Crystal & Symmetry & System & lab value & Theory & Remark & E_surf [J m-2] \\
\hline
Ta₅Rh₄Pd intermetallic & P4/mmm & (101) facet, 11.2 Å thin film & - & HSE & doubtful: it includes the strain energy of another functional's geometry & 2.75 \\
Ru₃Pt₂Ni intermetallic & Cm & (010) facet, 8.1 Å thin film & - & r²SCAN & doubtful & 2.62 \\
lanthanum yttrium scandium oxide (La₂YScO₆) & P2₁/c & (010) facet, 8.9 Å thin film & - & GGA-PBEsol & - & 1.07 \\
CdHg₂STe₂ & Imm2 & (100) facet, 11.2 Å thin film & - & PET-OMat-S (machine-learned potential) & - & 0.14 \\
Sc₃NiZn₂ intermetallic & P4/mmm & (110) facet, 4.6 Å thin film & - & LDA & doubtful: it includes the strain energy of another functional's geometry & 1.74 \\
silver gold telluride (AgAuTe) & C2/m & (001) facet, 22.2 Å thin film & - & GGA-PBEsol & - & 0.37 \\
Ti₃WNi₂ intermetallic & P4/mmm & (101) facet, 11.7 Å thin film & - & PET-OMat-S (machine-learned potential) & - & 2.44 \\
ScHfSn intermetallic & P4/nmm & (100) facet, 6.3 Å thin film & - & HSE & doubtful: it includes the strain energy of another functional's geometry & 1.68 \\
lead tin selenide (Pb₄SnSe₅) & C2/m & (110) facet, 8.1 Å thin film & - & HSE & - & 0.32 \\
GaSiO₃ & P3̄1m & (112̄0) facet, 4.7 Å thin film & - & HSE & doubtful: the cells may differ in a second way, such as a distortion that only some of them made, so their differences needn't come from the stated change & 0.97 \\
Cs₂IrCl₄Br₂ & I4/mmm & (100) facet, 14.8 Å thin film & - & CHGNet 0.3.0 (machine-learned potential) & - & 0.07 \\
AlB2PAs2 & Imm2 & (100) surface, 8.8 Å film & - & GGA-PBEsol & - & 1.12 \\
Co₅Pd₃ intermetallic & R3m & (112̄0) facet, 5.2 Å thin film & - & MEAM (force field) & - & 2.00 \\
Ni₆SnTeSe & I4mm & (100) facet, 7.4 Å thin film & - & BEEF-vdW & doubtful: it includes the strain energy of another functional's geometry & 1.13 \\
Ti3FeIr2 & P4/mmm & (101) surface, 14.0 Å film & - & BLYP & doubtful: it includes the strain energy of another functional's geometry & 2.12 \\
Ta₂MoPd intermetallic & P4/mmm & (110) facet, 11.4 Å thin film & - & r²SCAN+SOC & - & 2.37 \\
AgSn₂Bi intermetallic & Cmcm & (001) facet, 12.8 Å thin film & - & GGA-PBEsol & - & 0.62 \\
Ti₂GeO₆ & P4₂/mnm & (001) facet, 13.2 Å thin film & - & r²SCAN+D3(BJ)-ATM & - & 2.25 \\
Sc₆FeZn₅ intermetallic & Immm & (001) facet, 13.7 Å thin film & - & r²SCAN & - & 1.40 \\
SrMg4 & I4/m & (110) surface, 5.1 Å film & - & rev-vdW-DF2 & doubtful: it includes the strain energy of another functional's geometry & 0.61 \\
magnesium copper phosphide (MgCuP) & P6₃mc & (112̄0) facet, 7.9 Å thin film & - & r²SCAN+rVV10 & - & 1.11 \\
FePd₅ intermetallic & Cmmm & (010) facet, 22.9 Å thin film & - & MEAM (force field) & - & 1.78 \\
Nb₅V intermetallic & C2/m & (100) facet, 19.4 Å thin film & - & r²SCAN & - & 2.29 \\
magnesium tantalum nitride (Mg₂TaN₃) & C2/c & (110) facet, 5.0 Å thin film & - & BLYP & doubtful: it includes the strain energy of another functional's geometry & 1.22 \\
Pd₃Ag₈ intermetallic & C2/m & (100) facet, 8.6 Å thin film & - & mBEEF & doubtful: it includes the strain energy of another functional's geometry & 0.97 \\
Ca₃Mg₂Ag intermetallic & P4/mmm & (110) facet, 10.5 Å thin film & - & GGA-PBEsol & - & 0.65 \\
SrPtZn & P-62m & (10-10) surface, 12.5 Å film & - & HSE & doubtful: it includes the strain energy of another functional's geometry & 0.80 \\
Mn₃Co₄Ga intermetallic & I4/mmm & (100) facet, 4.0 Å thin film & - & r²SCAN & - & 2.04 \\
Pd₄NiAl₅ intermetallic & P4/mmm & (110) facet, 6.3 Å thin film & - & GGA-PBEsol & - & 1.47 \\
Rh2O3(II)-type iron sesquioxide & - & (100) facet, 10.3 Å thin film & Fe2O3 (R-3c): mean surface energy 1.357 J/m² & MACE-MPA-0 (machine-learned potential) & - & 0.84 \\
Ba₂Au₂Sn intermetallic & Immm & (010) facet, 6.4 Å thin film & - & HSE & doubtful: it includes the strain energy of another functional's geometry & 0.33 \\
Hf3Ir3GaGe2 & P-62m & (10-10) surface, 22.5 Å film & - & PET-OMAD-S (machine-learned potential) & - & 2.41 \\